DFT results

compound  system  method  remark  result
H/Ge(100)-(2×1) with H-Ge-Ge-H dimers  etch step (*Ge)2(*GeH)GeF + HF(g) + NH3(g) → (*Ge)2GeF2 + *GeH2 + NH3(g) (HF breaking the Ge-Ge dimer bond, with NH3 as the proton's relay), periodic slab with a lateral area of 1.28 nm²  transition-state theory on HSE06-D3(BJ)//r2SCAN+rVV10 with a ωB97M-V cluster correction  r2SCAN+rVV10 missed its lab check on barriers  log₁₀ of the surface reaction rate constant k (s⁻¹) from the adsorbed state at 25 °C -1.0; log₁₀ of the surface reaction rate constant k (s⁻¹) from the adsorbed state at 250 °C 4.7; log₁₀ of the surface reaction rate constant k (s⁻¹) from the adsorbed state at 600 °C 7.6
wurtzite ZnO alloyed with Mg at 58.3% of the cation sites  zero stress, one Mg28Zn20O48 special quasirandom structure (SQS)  HSE06 hybrid DFT  not checked against measurements  cell length a 3.263 angstrom; lattice constant c 5.144 angstrom